Simulation summary

MS2 run on cubic AlNbO4 in F-43m, #216 finished: computed minimum direct band gap = 5.444 eV
HSE run on tetragonal Li2CdPbO4 in I-42m, #121 finished: volume = 13.0 Å³/atom
HSE run on triclinic SnPb5C4Ge2 in P1, #1 finished: volume = 21.6 Å³/atom
SG4 run on LaRhH6 in R-3m finished: ΔE_f = -0.47 eV/atom
r²SCAN run on tetragonal Mn2CoZn in P4mm, #99, (100)-plane biaxial strain: +1.5% finished: volume = 13.7 Å³/atom
r²SCAN run on rhombohedral GaAl3SbAs3 in R3m, #160, [1-100] axis strained uniaxially by -1.2% (remark: without LO-TO splitting) finished: highest Γ-point phonon frequency = 371 cm-1
GLLB-SC run on monoclinic SnGe2S6 in C2/c, #15 (remark: doubtful) finished: hole effective mass (harmonic mean over directions) = 1.324 m₀
mBEEF run on ScPtP in P-6m2 finished: volume = 16.8 Å³/atom
GGA-PBEsol run on Hf2W2N3 in Imm2 finished: bulk modulus = 305 GPa
v2-sregTM run on monoclinic MgPb2I6 in C2/m, #12, +3% [010] uniaxial strain, lateral dimensions fixed finished: computed band gap = 2.70 eV
AK13 run on orthorhombic MgZn3TeS2Se in Amm2, #38 finished: orientationally averaged electronic relative permittivity ε_r,∞ = 5.054, n_∞ (orientational average) = 2.248
AM05 run on tetragonal Cu2CdGeSe4 finished: volume = 23.2 Å³/atom